Calculated properties

Ni5B2 (nickel boride) (Cmmm) (ferromagnetic) was studied in PBEsol, where its formation energy from the elements equals -0.14 eV per atom.
Within PBEsol, MgCd2HgS4 (magnesium cadmium mercury sulfide) (P3m1) is found to have a theoretical Eg of 0.78 eV.
KLiWO4 (potassium lithium tungsten oxide) (I-4) was studied in PET-OMat-S (machine-learned potential), where its compression modulus equals 24 GPa.
GeS2 (P42/nmc) (pressurized to 1 GPa) was studied in PBEsol+D3(BJ) (remark: doubtful: it relaxed to a cell whose proportions differ from the given one's by over 8%), where its direction-averaged hole mass mh (harmonic mean) equals 1.153 m_e.